DFT results

formula & symmetry & case & theory & mean distance to the nearest neighbour [Å] & shortest distance from O to its first shell of neighbours [Å] & longest distance from O to its first shell of neighbours [Å] \\
\hline
SrV10O15 & No. 64 & under uniaxial strain of +3% in the [010] direction, other dimensions fixed & GGA-PBEsol & 1.970 & 1.884 & 2.214 \\